First-principles data

According to r²SCAN+rVV10, a vacuum-separated Hf0.5Zr0.5O2 (011) slab containing 8 cation planes and constructed from the non-centrosymmetric orthorhombic structure (space group Pca2_1) (c-axis polarization, alternating hafnium and zirconium planes, HCl uptake of 3 per 37 Å² per side) (remark: not checked against measurements; it may have no barrier to the lower form; only metastable) has a cation interlayer relaxation Δd_7,8 vs. bulk (counted from the P+ surface) of 0.7 %.